DFT results

Task: estimate the r2SCAN+rVV10 result for Ag₂Cs₂Cu₂TaTe₈V in P1.
Answer: formation energy from the elements -0.52 eV/atom

Q: What does r²SCAN give for P₅Sc₄Zr in Immm?
A: The formation energy from the elements is -1.68 eV/atom.

Q: What does Boltzmann equation in PET-MAD, on a structure that the potential relaxed and DFT didn't give for MgO₃Pd in R3̄ (temperature: 300)?
A: The MLIP-BTE fraction of phonon thermal conductivity arising from intermode tunneling at 300 K is 1.17 %, the fractional four-phonon scattering rate Γ4/Γ_tot of heat-carrying phonons at 300 K from the Boltzmann transport equation (BTE) using an ML interatomic potential is 4.5 %, the phonon mean free path at which the normalized cumulative κL reaches 0.5 (BTE with an MLFF, T = 300 K) is 69.6 nm, the lattice thermal conductivity along the a axis at 300 K from the Boltzmann transport equation with a machine learning interatomic potential is 22.40 W/mK, the phononic thermal conductivity κph parallel to the crystallographic b axis at 300 K from the BTE with a machine learning potential (MLP) is 22.40 W/mK and the κL along c at 300 K (MLIP-BTE) is 16.03 W/mK.

Q: What does r²SCAN give for Po₂ScY in P3̄m1?
A: The transport spin polarisation Pt (negative for minority spin) is 0.00 %, the minimum plasma energy ħω_p over all directions is 2.23 eV, the max. eigenvalue of the ωp tensor is 3.68 eV, the resistivity scaling figure of merit ρ0 × λ is 25.1 10⁻¹⁶ Ω m², the ρ × λ (best axis) is 15.2 10⁻¹⁶ Ω m² and the resistivity × electron MFP, worst axis is 37.1 10⁻¹⁶ Ω m².

Q: What does Boltzmann equation in PET-MAD, on a structure that the potential relaxed and DFT didn't give for CrHg₃O₆ in P1̄ (temperature: 300)?
A: The mean relative phonon linewidth at 300 K (BTE, machine-learning potential) is 36.17 %.

Q: What does r²SCAN give for MgN₄Ti₄ in I4/m?
A: The crystallographic density Dx is 4.70 g/cm³, the atomisation energy per atom is 6.04 eV/atom and the N(EF) is 0.32 per eV per atom.

Q: What does r²SCAN give for As₂CsZn₂ in I4/mmm?
A: The crystallographic density Dx is 5.35 g/cm³, the formation energy with respect to competing phases is 18 meV per atom, the atomisation energy per atom is 2.31 eV/atom and the N(EF) is 0.27 per eV per atom.

Q: What does r²SCAN give for AlLiS₄Si in I4̄?
A: The crystallographic density Dx is 2.12 g/cm³, the formation energy with respect to competing phases is 5 meV per atom and the atomisation energy per atom is 4.26 eV/atom.

Q: What does r2SCAN, from the Fermi surface give for KSr3Ti2Ta2O12 in R-3m?
A: The average Drude plasma frequency is 1.84 eV.

Q: What does r²SCAN give for C₂SiTh in I4̄2d?
A: The crystallographic density Dx is 8.42 g/cm³, the formation energy with respect to competing phases is 290 meV per atom and the atomisation energy per atom is 6.59 eV/atom.

Q: What does Boltzmann equation in r2SCAN+rVV10 give for sulvanite Cu3VS4 in P-43m (temperature: 300)?
A: The mean phonon thermal conductivity κph at 300 K calculated using r2SCAN with van der Waals corrections is 10.7 W/mK, the lowest directional κL at 300 K (r2SCAN, phonon BTE) is 10.75 W/mK, the lattice thermal conductivity anisotropy ratio κ_max/κ_min at 300 K (BTE, r2SCAN) is 1.00, the mean relative spectral width of the phonon modes at 300 K from Boltzmann transport theory at the r²SCAN level is 1.43 % and the proportion of κL due to wave-like phonon tunnelling at 300 K (Boltzmann equation, r2SCAN) is 1.15 %.

Q: What does r2SCAN+rVV10 give for AuGaO₂ in R3̄m?
A: The magnetization M is 0.00 μ_B/atom.

Task: estimate the HSE result for HgCd3SnTe6 in Cc.
Answer: atomic volume 35.5 Å³/atom

Task: estimate the r²SCAN result for L12 Fe3Pd in Pm-3m.
Answer: crystallographic density Dx 8.73 g/cm³, formation energy with respect to competing phases 89 meV per atom, atomisation energy per atom 4.50 eV/atom and N(EF) 0.95 per eV per atom

Q: What does the Boltzmann equation for a metal (r2SCAN, scaled by Ziman's formula, with PBEsol's spin-orbit correction) give for Hf₂MgN₄Zr in I4/mmm (spin-orbit: if heavy)?
A: The phonon contribution to the resistivity at 77 K from Ziman's formula with the r2SCAN functional and any spin-orbit coupling (SOC) correction is 2.07 μΩ cm.

Task: estimate the HSE result for Be₄GeTe₅ in P3m1.
Answer: calculated Eg 1.09 eV

Q: What does HSE give for AsBi₂GaTe₆ in P3m1 (remark: without spin-orbit coupling)?
A: The calculated Eg is 0.59 eV.

Task: estimate the r2SCAN+rVV10 result for P₂Sr₃ in I4̄2d.
Answer: shear modulus G 24 GPa and E 60 GPa

Q: What does r²SCAN give for CaTi3N4 in P63/mmc?
A: The atomic volume is 10.4 Å³/atom.

Task: estimate the r²SCAN result for Li2AlNbO4 in P63/mmc.
Answer: crystallographic density Dx 4.63 g/cm³ and atomisation energy per atom 5.82 eV/atom

Q: What does r2SCAN+U give for BeO₄V₂ in P2₁/c?
A: The calculated direct gap Eg^dir is 1.03 eV.

Task: estimate the r2SCAN+U result for a (21̄1̄6)-oriented surface of B₂NiO₆Zn in R3̄ (non-spin-polarized).
Answer: surface energy per unit area 1.32 J/m²

Task: estimate the r²SCAN result for Li₃O₈Ti₄ in P4̄m2 (remark: the magnetic order is undecided).
Answer: largest atomic magnetic moment 0.31 μB, saturation magnetization 0.01 T and absolute value of the spin polarization at EF 1 %

Task: estimate the r2SCAN+rVV10 result for As₄CdGa₂Si in I4̄2m.
Answer: atomic volume 23.1 Å³/atom

Q: What does r²SCAN give for Ca2Cu3Zn8Al6 in P-1?
A: The formation energy from the elements is -0.27 eV/atom.

Task: estimate the r²SCAN result for Hf8C3N4 in C2/m.
Answer: magnetization M 0.00 μ_B/atom

Task: estimate the r²SCAN result for CuPt-ordered GaAs₀.₅P₀.₅.
Answer: shear modulus G 52 GPa and E 129 GPa

Task: estimate the r2SCAN, on the structure from r2SCAN, of the electrons alone, at long wavelengths result for O₂₆Sn₇Ti₆ in C2/c.
Answer: n (r²SCAN) 2.234 and birefringence calculated with r²SCAN 0.018

Q: What does HSE give for CoGaLiTa in F4̄3m?
A: The calculated direct gap Eg^dir is 2.03 eV and the calculated Eg (with SOC) is 1.44 eV.

Task: estimate the r2SCAN, for the best-conducting or the mean polarisation result for N₇OSn₆ in R3m.
Answer: photon energy at which the interband ε2 reaches 1 for the best-conducting or the mean polarization 0.53 eV and lowest plasmon energy for the most conductive or the average polarisation 1.26 eV

Task: estimate the Boltzmann equation in PET-MAD, on a structure that the potential relaxed and DFT didn't result for RuIr2ZnGa2Ge2 in Pnn2 (temperature: 300).
Answer: average κL at 300 K (MLIP, BTE) 0.90 W/mK, lattice contribution to the thermal conductivity at 300 K, maximum over all directions (Boltzmann transport, machine-learnt potential) 0.96 W/mK, phonon thermal conductivity κph in the direction where it is lowest, from the Boltzmann equation with an ML potential at 300 K 0.82 W/mK, ratio of largest to smallest principal lattice thermal conductivity at 300 K from the phonon Boltzmann equation with a machine-learnt potential 1.18, average lattice thermal conductivity without isotope scattering at 300 K from the Boltzmann transport equation with a machine-learned interatomic potential 0.91 W/mK and mean relative phonon linewidth at 300 K (BTE, machine-learning potential) 4.23 %

Q: What does r²SCAN give for GaLa₅O₁₇Ti₄ in Pnnm?
A: The shear modulus G is 80 GPa and the E is 206 GPa.